triclinic Fe1 Mn1 Se3 Sn1 in P-1 by r²SCAN+rVV10 -> computed bandgap energy 0.1 eV